{"formula": "FeMo4Ta5", "sg": "P4/mmm, #123", "case": "neutral iron vacancy defect, 40-atom cell, from the pure elements", "xc": "r²SCAN", "formation energy [eV]": 2.4}
{"formula": "SiSn", "sg": "P3m1, #156", "case": "neutral silicon vacancy defect (site 1 of 4), 32-atom cell", "xc": "LDA", "calculated gap between filled and empty levels [eV]": 0.000}
{"formula": "Zn6Au2Pd(100) surface", "sg": "C2/m, #12", "case": "8.3 Å film", "xc": "r²SCAN", "mean distance to the nearest neighbour [Å]": 2.588, "distance between the film's outermost nuclei [Å]": 6.807, "shortest distance between two atoms [Å]": 2.566}
{"formula": "Co2Al5", "sg": "P63/mmc", "case": "Ti substituting for Al (next to 6 Al and 6 Co), 1 in 20", "xc": "r2SCAN+rVV10", "substitution energy [eV]": 0.3}
{"formula": "GaAuHf4N2", "sg": "P-6m2, #187", "case": "gallium-site iron, 1 in 4", "xc": "r2SCAN+rVV10", "remark": "doubtful", "substitution energy [eV]": 1.9}
{"formula": "ZrSnS4", "sg": "Pmc21", "case": "sheet, 1 layer", "xc": "PET-OMAD-S+D3(BJ) (machine-learned potential)", "formation energy [eV per atom]": -1.0}
{"formula": "FeIr3Ga2", "sg": "P4/mmm", "xc": "HSE06", "net magnetic moment [μB per atom]": 0.7}
{"formula": "RuSr3O5", "sg": "Immm, #71", "xc": "HSE06", "calculated band gap [eV]": 0.0}
{"formula": "ZrSeHI", "sg": "R3m, #160", "xc": "PET-MAD-S 1.6+D3(BJ) (machine-learned potential)", "elastic constant C44 [GPa]": 10.25, "Poisson's ratio (Hill average)": 0.222}
{"formula": "Co5GeSi4(110) surface", "sg": "P4/m, #83", "case": "13.6 Å film", "xc": "BEEF-vdW", "density of states within about 0.2 eV of the Fermi level [states/eV per atom]": 0.453}
{"formula": "PtTe5(100) surface", "sg": "P2/m, #10", "case": "10.2 Å film", "xc": "HSE06", "remark": "doubtful: it includes the strain energy of another functional's geometry", "surface energy [J/m²]": 0.2}
{"formula": "LaSc2O4", "sg": "Fd-3m", "xc": "HSE06", "density of states within about 0.4 eV of the Fermi level [states/eV per atom]": 0.311}
{"formula": "NbSc2LiN4", "sg": "Fmm2, #42", "case": "neutral antisite scandium on the lithium sublattice, 32-atom cell, from the pure elements", "xc": "PBEsol", "formation energy [eV]": -3.0}
{"formula": "Mo8W3Nb", "sg": "Cmmm, #65", "xc": "LDA", "density of states within about 0.4 eV of the Fermi level [states/eV per atom]": 0.570}
{"formula": "Bi2SSeI2", "case": "iodine-site bromine (site 2 of 2) in a sheet, 1 in 12", "xc": "r²SCAN", "calculated widest gap near the Fermi level [eV]": 1.931, "calculated gap between filled and empty levels [eV]": 1.931}
{"formula": "β-TeI", "case": "isolated sheet, 1 layer", "xc": "rev-vdW-DF2", "calculated smallest direct gap [eV]": 1.105, "expt.": "bulk TeI (α, P-1): optical gap 1.32 eV (single crystal, 300 K, allowed transition, optical absorption)"}
{"formula": "Na2Ge3P3", "sg": "P-1", "case": "Mg substituting for Na (12-fold site), 1 in 8", "xc": "r²SCAN", "lattice constant a [Å]": 3.611, "lattice constant b [Å]": 8.972, "lattice constant c [Å]": 11.29, "mean distance from the doped site to its 12 nearest neighbours [Å]": 3.301, "change in volume per atom [%]": -1.024}
{"formula": "PtNi3V2Si6", "sg": "Fmm2, #42", "xc": "PET-OMat-S (machine-learned potential)", "formation energy [eV per atom]": -0.4}
{"formula": "Ta2MoN3", "sg": "Pmc21", "xc": "HSE06", "density of states within about 0.4 eV of the Fermi level [states/eV per atom]": 0.334}
{"formula": "W2AgErO8", "sg": "C2/m, #12", "xc": "r2SCAN+SOC", "largest spin moment on one atom [μB]": 2.865, "largest orbital moment on one atom, in size [μB]": 0.954}
{"formula": "Zn3STe2", "sg": "Imm2, #44", "xc": "HISS", "remark": "doubtful", "hole mass (harmonic mean over directions) [m_e]": 0.289}
{"formula": "Sr2P(11-20) surface", "sg": "R-3m, #166", "case": "8.9 Å film", "xc": "r2SCAN+rVV10", "surface energy [J/m²]": 0.7}
{"formula": "ZnCaPH", "sg": "P63mc, #186", "case": "neutral zinc vacancy defect, 32-atom cell", "xc": "HSE06", "calculated widest gap near the Fermi level [eV]": 1.550, "calculated gap between filled and empty levels [eV]": 0.000}
{"formula": "Ge8S3Te5", "sg": "Pm, #6", "case": "tellurium-site antimony (site 1 of 5), 1 in 10", "xc": "r²SCAN", "calculated gap between filled and empty levels [eV]": 0.000}